DFT results

WC gives LuLaO2 (space group R-3m) a density of electronic states g(E) within roughly 0.2 eV on either side of the Fermi level of 0.219 states/eV per atom.
HSE12 predicts that SrMg2F6 (space group P-31m) has a calculated E_gap of 10.00 eV.